DFT results

| compound | space group | system | functional | remark | result |
|---|---|---|---|---|---|
| Si40O70 model of amorphous SiOₓ with x = 1.75 | - | one N2 molecule, most stable site in a single supercell, center 3.4 Å from the nearest unperturbed host atom, shortest guest–host distance d(N–O) = 3.31 Å | r²SCAN+rVV10 | not checked against measurements; the glass is a bond-switching model | solution energy (relative to the free gas, negative if bound) -0.31 eV; zero-point energy correction to the solution energy 0.01 eV |
| ScAl | Pm-3m | Pd on Sc's site, rich limits set by the pure elements or spontaneous vacancies, ignoring other compounds | RPBE on r²SCAN geometries | not checked against measurements; may not be converged with the cell's size | solution energy of Pd under Sc-rich conditions, relative to bulk Pd -0.57 eV; solution energy of Pd under Al-rich conditions, relative to bulk Pd -1.44 eV |
| an extra Pt atom in hydrogenated amorphous silicon carbonitride (SiCN:H) with 39% H | - | charge 0, mean over cells' lowest sites | HSE06 on r²SCAN geometries | not checked against measurements; the glass is a bond-switching model | E_sol vs. isolated Pt atom -4.40 eV |
| Nb4N3 | I4/mmm | Mg_{Nb} defect, lowest-energy inequivalent site | RPBE on r²SCAN geometries | not checked against measurements | Mg impurity formation energy, referenced to bulk Mg and bulk Nb 0.25 eV |